At the ωB97M-V//ωB97X-D3(BJ) level, the gas-phase ion-pair formation e⁻ + Ru(C2Me2)(CO)3 → Ru(CO)3⁻ + MeC≡CMe⁺ + e⁻ (C2Me2: 2-butyne) (remark: not checked against measurements) shows a thermochemical threshold at 0 K of 9.48 eV.
According to CCSD(T)//ωB97X-D3(BJ), the gas-phase dissociative electron attachment e⁻ + GaHMe2 → GaHMe⁻ + CH3 (remark: not checked against measurements) has a thermochemical threshold at 0 K of 2.19 eV.
According to CCSD(T)//ωB97X-D3(BJ), the gas-phase dissociative electron attachment e⁻ + AlMe(SMe) → Al(SMe)⁻ + CH3 (remark: not checked against measurements) has a thermochemical threshold at 0 K of 1.31 eV.
At the B2GP-PLYP-D3(BJ)//ωB97X-D3(BJ) level, the gas-phase dissociative ionization e⁻ + Si(OH)(OtBu) → Si(OH) + OtBu⁺ (rearranged) + 2 e⁻ (remark: not checked against measurements) shows a thermochemical threshold at 0 K of 10.70 eV.
At the ωB97M-V//ωB97X-D3(BJ) level, the gas-phase dissociative ionization e⁻ + TiCl(NMe2) → Ti(NMe2)⁺ + Cl + 2 e⁻ (remark: not checked against measurements) shows a thermochemical threshold at 0 K of 10.95 eV.
According to PBE0-D3(BJ)//ωB97X-D3(BJ), the gas-phase dissociative electron attachment e⁻ + Mg(OH)(OiPr) → Mg(OH) + OiPr⁻ (remark: not checked against measurements) has a thermochemical threshold at 0 K of 2.20 eV.
At the B2GP-PLYP-D3(BJ)//ωB97X-D3(BJ) level, dissociative ionization of gaseous SiH2(PH3) into SiH(PH3) + H⁺ + 2 e⁻ by electron impact (remark: not checked against measurements) shows a thermochemical threshold at 0 K of 16.70 eV.
According to r2SCAN-D4//ωB97X-D3(BJ), the ionizing electron–CoH(CO)4 collision in the gas phase that yields the CoH(CO)3 cation, a neutral CO fragment and 2 free electrons (remark: not checked against measurements; the double hybrid and the other functionals disagree) has a thermochemical threshold at 0 K of 9.83 eV.
According to B2GP-PLYP-D3(BJ)//ωB97X-D3(BJ), the gas-phase electron-impact dissociative ionization HI + e⁻ → I⁺ + H + 2e⁻ (remark: not checked against measurements) has a thermochemical threshold at 0 K of 13.13 eV.
According to B2GP-PLYP-D3(BJ)//ωB97X-D3(BJ), the gas-phase dissociative ionization e⁻ + InMe2(SH) → InMe2⁺ + SH + 2 e⁻ (remark: not checked against measurements) has a thermochemical threshold at 0 K of 9.18 eV.
At the CCSD(T)//ωB97X-D3(BJ) level, loss of neutral TiCl3 on electron ionization of gaseous TiCl3(OSiH3) to leave a rearranged SiH3O⁺ cation and 2 free electrons (remark: not checked against measurements; some of this molecule's thresholds have a large triples correction) shows a thermochemical threshold at 0 K of 11.13 eV.
According to PBE0-D3(BJ)//ωB97X-D3(BJ), the gas-phase dissociative electron attachment e⁻ + dmae → CH2NMe2⁻ + HCHO (parent molecule: 2-dimethylaminoethoxyl radical) (remark: not checked against measurements) has a thermochemical threshold at 0 K of 0.84 eV.